Within SevenNet-l3i5 (machine-learned potential), TiNi5 (Cmmm) (biaxial ε∥ = +0.75%, (001) plane) is found to have a volume of 11.4 Å³ per atom.

Within HSE06+D3, C10H8I2N2Pt (C2/c) (pressure: 0.5 GPa) (remark: doubtful) is found to have a me* of 2.46 m₀.

A nanosheet of SnZnSe2 (under an in-plane biaxial strain of +2.4%) was studied in r2SCAN, where its strain energy equals 9.670 meV atom⁻¹ and its mean in-plane 2D stress (positive = tensile) equals 1.867 N/m.

Within r2SCAN+rVV10, A15 Mo3Sn (Pm-3n) is found to have an electronic density of states near the Fermi level (within about 0.2 eV) of 0.550 states/eV per atom.

ordered Hf0.5Zr0.5PtPd2 (P4/mmm) (biaxial ε∥ = +1.6%, (110) plane) was studied in HSE06 (remark: doubtful: the average over energy may be far from the value at the Fermi level itself, and can even change the other way), where its electronic density of states near the Fermi level (within about 0.2 eV) equals 0.167 states/eV per atom.

NiZnAs (F-43m) was studied in PBEsol+DMFT, where its largest screened d-shell local moment in the paramagnetic phase equals 0.043 μB, its largest unscreened (instantaneous) d-shell local moment equals 0.944 μB and its effective mass enhancement equals 1.153.

Hf8Ru3Pd (P4/mmm) was studied in MS0, where its calculated band gap equals 0.00 eV.

Within rVV10, Sr3In2O4Te2 (R-3m) (pressure: 4.5 GPa) is found to have a volume of 19.4 Å³ per atom.

Within HSE12s, KBiHf2O6 (R3) is found to have a calculated band gap of 5.18 eV.

1T-Nb2CS2 (P-3m1) (+2.25% shear strain between [1-100] and [0001]) was studied in optB88-vdW, where its electronic density of states near the Fermi level (within about 0.2 eV) equals 0.306 states/eV per atom.

ordered In0.625Ga0.375Sb (C2/m) was studied in HSE06, where its electronic density of states near the Fermi level (within about 0.4 eV) equals 0.504 states/eV per atom.

MgTaRh2 (Fm-3m) was studied in LAK, where its electronic density of states near the Fermi level (within about 0.2 eV) equals 0.720 states/eV per atom and its ⟨vF⟩ equals 3.326 10⁵ m/s.

Within r2SCAN0, RbKCu2H4 (F-43m) is found to have a calculated band gap of 4.50 eV.

Within r2SCAN, Mo3Rh (Pm-3n) is found to have a volume of 15.3 Å³ per atom.

Ar (P6_3/mmc) (pressure: 8 GPa) was studied in B3PW91, where its calculated direct gap Eg,dir equals 11.60 eV. Measurements on Ar (fcc, Fm-3m) at ambient pressure find a band gap of 14.2 eV.

Within EAM (force field), Pt2PdNi3 (P2/m) is found to have a G_Hill of 56.54 GPa, a Young's modulus (Voigt–Reuss–Hill average) of 155.3 GPa, a VRH Poisson's ratio of 0.373, a speed of sound (longitudinal, polycrystalline) of 4.369 km s⁻¹, an isotropic aggregate VS of 1.964 km s⁻¹ and an elastic-constant Debye temperature TD of 282.7 K.

ordered IrRh2Al1.5Ga1.5 (Pmmm) was studied in TASK, where its electronic density of states near the Fermi level (within about 0.4 eV) equals 0.319 states/eV per atom.

Rh5Co (Cmmm) was studied in PBEsol, where its mass density equals 12.17 g/cm^3, its mean nearest-neighbour (NN) spacing equals 2.620 angstrom, its lattice parameter a equals 3.742 angstrom, its lattice parameter b equals 11.19 angstrom, its c-axis length equals 3.736 angstrom and its average nearest-neighbor distance at the 12-coordinate Rh site equals 2.645 angstrom.

B19 TiAu (Pmma) was studied in PBEsol, where its longest Ti bond length in the first coordination shell equals 2.928 angstrom.

Co2Cu3Ni3 (Pm) was studied in LDA, where its magnetic moment per atom equals 0.56 Bohr magnetons per atom.

ordered SbGaSe1.5Te1.5 (P2/m) was studied in rev-vdW-DF2, where its electronic density of states near the Fermi level (within about 0.2 eV) equals 0.348 states/eV per atom.

Within r2SCAN, ordered Si1.5Ge0.5C (Cmc2_1) (+0.5% [100] uniaxial strain) is found to have a me* of 0.31 m₀.

Sn3Cl8 (P21/c) was studied in r2SCAN+rVV10, where its mass density equals 3.583 g/cm^3, its mean nearest-neighbour (NN) spacing equals 2.499 angstrom, its lattice parameter a equals 7.003 angstrom, its lattice parameter b equals 6.499 angstrom, its c-axis length equals 14.02 angstrom and its β (conventional cell) equals 111.6 deg.

Within r2SCAN+D3(BJ), C52H32N6 (P-1) (pressure: 1.5 GPa) (remark: doubtful: the cell isn't fully relaxed) is found to have a calculated band gap of 1.50 eV.